Crystal & Space group & Method & max. atomic moment [Bohr magnetons] & Magnetisation μ0M [T] & Lowest energy among non-FM spin configurations, referenced to FM [meV per magnetic atom] \\
\hline
SrMn2Sb2 & P-3m1 & r²SCAN & 4.26 & 0.00 & -220 \\